Computed values

According to rSCAN, Bi2Ba4S (I4/mmm) (remark: doubtful: it includes the strain energy of another functional's geometry) has a formation energy from the elements of -1.41 eV per atom. According to HSE06, YFe2CoC (P4/mmm) has a formation energy from the elements of 0.03 eV per atom.